HISS predicts that F on O's site next to interstitial H in HfZrO4 [Pc] (on the O site with 1 Hf + 2 Zr neighbours at a mean 2.11 Å, net spin 1 μB at charge +1 and 0 μB at charge 0, in a metastable form at charge +1) (remark: one charge is never the lowest (negative U); the host also self-traps holes; such barriers missed their lab check, and real ones can be far lower) has a classical barrier for hole capture at charge state 0 (configuration-coordinate diagram) of 0.13 eV and an activation barrier for capture of a hole at charge 0, Marcus model of 0.04 eV.

HSE06 gives the Tc(Al) defect in AlN (net magnetization 4 μB (q = 0), 5 μB (q = -1), metastable geometry for q = 0) (remark: such barriers missed their lab check, and real ones can be far lower) a classical electron capture barrier at charge 0 from the configuration coordinate diagram of 0.37 eV, an activation barrier for capture of an electron at charge 0, Marcus model of 0.38 eV and an activation barrier for capture of a hole at charge -1, Marcus model of 1.94 eV.

HSE06 gives Li on Ga's site next to interstitial F in wurtzite GaN [P63mc] (net spin 1 μB at charge 0 and 0 μB at charge -1) (remark: the same atoms are lower as another defect; from an extrapolated curve; such barriers missed their lab check, and real ones can be far lower) a classical barrier for hole capture at charge state -1 (configuration-coordinate diagram) of 0.08 eV.

r2SCAN predicts that the Os(Ga) defect in monoclinic Ga₂O₃ (Ga sublattice position coordinated by 6 O atoms, mean separation 2.00 Å, total spin magnetization 3 μB (charge state +2), 2 μB (charge state +1)) (remark: the host also self-traps holes; such barriers missed their lab check, and real ones can be far lower) has a classical barrier for hole capture at charge state +1 (configuration-coordinate diagram) of 0.06 eV and an activation barrier for capture of a hole at charge +1, Marcus model of 0.05 eV.

HSE06 gives the Ga(Si)–Mnᵢ pair in Si (spin-polarized, total moment 5 μB at charge state +1 and 4 μB at charge state 0) (remark: the carrier changes its orbital on the way; from an extrapolated curve; such barriers missed their lab check, and real ones can be far lower) a classical electron capture barrier at charge +1 from the configuration coordinate diagram of 0.12 eV and a classical barrier for hole capture at charge state 0 (configuration-coordinate diagram) of 1.66 eV.

HISS gives the Vac(Si)–Hᵢ pair in beta-N₄Si₃ [P6₃/m, No. 176] (net magnetization 0 μB (q = -1), 1 μB (q = -2), metastable geometry for q = -2) (remark: a lower electronic state was found; one charge is never the lowest (negative U); the carrier moves to other atoms on the way, and a lower barrier may exist; one vibration describes it poorly; such barriers missed their lab check, and real ones can be far lower) a classical electron capture barrier at charge -1 from the configuration coordinate diagram of 0.01 eV and an activation barrier for capture of an electron at charge -1, Marcus model of 0.01 eV.

r2SCAN predicts that C on O's site next to a vacancy of O in alpha-Al2O3 [R-3c] (net spin 1 μB at charge +3 and 0 μB at charge +2) (remark: it has rearranged away from the named sites; one charge is never the lowest (negative U); such barriers missed their lab check, and real ones can be far lower) has a classical barrier for hole capture at charge state +2 (configuration-coordinate diagram) of 0.00 eV and an activation barrier for capture of a hole at charge +2, Marcus model of 0.00 eV.

HSE06 predicts that the Ruᵢ defect in 4H-CSi (spin-polarized, total moment 1 μB at charge state -1 and 0 μB at charge state -2) (remark: the carrier changes its orbital on the way; such barriers missed their lab check, and real ones can be far lower) has a classical electron capture barrier at charge -1 from the configuration coordinate diagram of 0.01 eV, an activation barrier for capture of an electron at charge -1, Marcus model of 0.01 eV and an activation barrier for capture of a hole at charge -2, Marcus model of 1.67 eV.

DD-r2SCAN gives W on Hf's site in HfO2 [Pca21] (net spin 0 μB at charge -4 and 1 μB at charge -5) (remark: one charge is never the lowest (negative U); an unsure charge correction; such barriers missed their lab check, and real ones can be far lower) a classical electron capture barrier at charge -4 from the configuration coordinate diagram of 0.03 eV and an activation barrier for capture of an electron at charge -4, Marcus model of 0.03 eV.

HSE06 gives the Hf(In)–Fᵢ pair in GaInO₄Zn [P2/m, No. 10] (cations ordered, In site, first shell of 6 O with mean distance 2.19 Å, m_tot = 1 μB at q = +1 and 0 μB at q = 0, metastable (not lowest-energy) state at q = +1) (remark: such barriers missed their lab check, and real ones can be far lower) a classical electron capture barrier at charge +1 from the configuration coordinate diagram of 0.08 eV.

r2SCAN predicts that the Mo(Ti) defect in rutile (O₂Ti) (net magnetization 2 μB (q = 0), 3 μB (q = -1), metastable geometry for q = 0) (remark: the carrier changes its orbital on the way; depends on the cell's size; such barriers missed their lab check, and real ones can be far lower) has a classical electron capture barrier at charge 0 from the configuration coordinate diagram of 0.04 eV and an activation barrier for capture of an electron at charge 0, Marcus model of 0.04 eV.